Crystal	System	Method	Remark	Estimated outward kinetic energy of the ejected HCl after a recoil of 0.4597 eV [eV]	Estimated outward kinetic energy of the ejected HCl after a recoil of 0.7662 eV [eV]
α-quartz SiO2(0001) with 9.7 nm⁻² of geminal silanols and 4.2 nm⁻² of added HCl	recoil ejection of HCl from the surface, kick along the outward normal to the group HCl as a whole, which has no covalent bonds to the surface and whose H lies 0.93 Å below the highest atom, 1.44 nm² cell at 0 K	r²SCAN molecular dynamics	not checked against measurements	0.10	0.45